orthorhombic Bi2SiO5 (Cmc21): calculated and measured properties

Static dielectric constant. Calculations give 35.2 with r2SCAN+rVV10, 35.4 with r2SCANh, 31.02 with DFT-PBEsol, 34.61 with DFT-r2SCAN and 34.2 with PBE0. Experiment gives 30 (orthorhombic).